Simulation summary

At the DFT-r2SCAN level, orthorhombic Ga₃YCaO₇ in Cmm2, No. 35 shows a nearest-neighbour bond length d(Ga–O) of 1.79 Å, a nearest-neighbour bond length d(Y–O) of 2.31 Å and a nearest-neighbour bond length d(Ca–O) of 2.40 Å. At the DFT-r2SCAN level, orthorhombic NiFe₂Cr in Cmm2, No. 35 shows a nearest-neighbour bond length d(Cr–Ni) of 2.42 Å and a minimum Fe–Fe interatomic distance of 2.44 Å.